Computed values

At the HSE level, a (010) slab of strontium gallium sulfide (Fddd) (S termination above 2 Sr, from the bulk band edges) shows an ionization potential (IP) of 5.72 eV. According to r²SCAN, the (110) surface of SmTl (Pm-3m) (ending in SmTl over SmTl) has a mean in-plane tensile surface stress of 1.6 N/m.